Relaxed structures from a DFT study of the recoil ejection of Br from the surface of initially bare Cu(110), then modified (added Br: 2.8 per nm²)

They can include metastable forms, forms that only their symmetry keeps from distorting, and reference structures, such as a clean host or a free molecule. Many lattices were held, and may come from another functional. Learned potentials proposed many of the starting structures, and made any amorphous part.

A slab (2 Br and 64 Cu atoms), relaxed in r2SCAN with the first 24 atoms held:
66
Lattice="10.07 0 0 0 7.1206 0 0 0 24.8" pbc="T T F"
Cu 1.259 1.78 2
Cu 3.776 1.78 2
Cu 6.294 1.78 2
Cu 8.811 1.78 2
Cu 1.259 5.34 2
Cu 3.776 5.34 2
Cu 6.294 5.34 2
Cu 8.811 5.34 2
Cu 0 0 3.259
Cu 2.518 0 3.259
Cu 5.035 0 3.259
Cu 7.552 0 3.259
Cu 0 3.56 3.259
Cu 2.518 3.56 3.259
Cu 5.035 3.56 3.259
Cu 7.552 3.56 3.259
Cu 1.259 1.78 4.517
Cu 3.776 1.78 4.517
Cu 6.294 1.78 4.517
Cu 8.811 1.78 4.517
Cu 1.259 5.34 4.517
Cu 3.776 5.34 4.517
Cu 6.294 5.34 4.517
Cu 8.811 5.34 4.517
Cu 0.005 0 5.806
Cu 2.518 0 5.808
Cu 5.035 0 5.817
Cu 7.546 0 5.815
Cu 2.524 3.56 5.815
Cu 5.035 3.56 5.817
Cu 7.552 3.56 5.808
Cu 10.065 3.56 5.806
Cu 1.26 1.781 7.088
Cu 3.777 1.771 7.088
Cu 6.293 1.788 7.087
Cu 8.81 1.779 7.088
Cu 1.261 5.34 7.088
Cu 3.777 5.349 7.087
Cu 6.293 5.332 7.088
Cu 8.81 5.341 7.088
Cu 0 0 8.358
Cu 2.517 0 8.388
Cu 5.036 0 8.39
Cu 7.556 0 8.361
Cu 0.001 3.561 8.358
Cu 2.514 3.56 8.361
Cu 5.035 3.56 8.39
Cu 7.553 3.56 8.388
Cu 3.777 1.792 9.647
Cu 6.295 1.772 9.648
Cu 3.775 5.332 9.648
Cu 6.294 5.353 9.646
Cu 1.258 1.769 9.661
Cu 8.811 1.793 9.662
Cu 8.812 5.329 9.661
Cu 1.259 5.353 9.662
Cu 7.569 0.002 10.816
Cu 10.046 0.001 10.82
Cu 0.024 3.561 10.82
Cu 2.501 3.562 10.816
Cu 5.067 0.001 10.915
Cu 5.003 3.562 10.914
Cu 7.594 3.558 10.922
Cu 2.476 7.118 10.921
Br 3.772 0.123 12.896
Br 6.297 3.67 12.897
